Al3N2P (P3m1), neutral H in an interstitial position, periodic cell with 24 atoms by DFT-r2SCAN (remark: doubtful) -> density of states N(E) averaged over approximately EF ± 0.4 eV 0.064 states/eV per atom
ordered In0.8Ga0.2P0.6As0.4 (Cm) by MACE-MPA-0 (machine-learned potential) -> mean atomic volume 27 Å^3/atom
ordered Mg0.5Zn0.5Te(11-20) surface (R3m), t_film = 4.4 Å by DFT-PBEsol -> average nearest-neighbour interatomic distance 2.606 angstrom, geometric slab thickness excluding atomic radii 2.871 angstrom, min. internuclear distance 2.561 angstrom
ordered CdS0.25Se0.75(0 1 0) surface (Cm), t_film = 6.4 Å by revPBE+D3(BJ) -> electron affinity 3.8 eV